Q: What does DFT-PBEsol give for Zn-doped wurtzite BeO with Zn on 16.7% of cation sites (unstressed, one Be40Zn8O48 SQS, uniform polarity inversion across the flat-layer hexagonal state)?
A: The spontaneous polarisation along c, taken as half the switched charge is 115.4 μC cm⁻².

Task: estimate the r²SCAN+rVV10 result for Mg-doped wurtzite ZnS with Mg on 4.17% of cation sites (unstressed, one Zn46Mg2S48 SQS, uniform polarity inversion across the flat-layer hexagonal state).
Answer: spontaneous polarisation along c, taken as half the switched charge 63.8 μC cm⁻², mean anion–cation relative displacement 1.570 Å and effective charge of an anion over its travel -1.98 e

Task: estimate the DFT-PBEsol result for Y-doped wurtzite AlN with Y on 16.7% of cation sites, confined to alternate (0001) planes (Al40Y8N48 cell at zero stress, uniform ferroelectric switching through the h-BN-like structure).
Answer: spontaneous polarisation along c, taken as half the switched charge 120.3 μC cm⁻²

Q: What does DFT (LDA) give for Y-doped wurtzite AlN with Y on 33.3% of cation sites ((0001) film with εxx = εyy = 0% in the film plane, one Al32Y16N48 SQS supercell, all dipoles reversed together via the layered hexagonal structure)?
A: The spontaneous polarisation along c, taken as half the switched charge is 105.7 μC cm⁻².